Computed values

Compound; Symmetry; Functional; Enthalpy of mixing ΔH_mix from the P4/nmm end members CsMgBi and RbMgBi [meV per atom]
CsRbMg2Bi2; P4mm; r2SCAN+rVV10; 4.399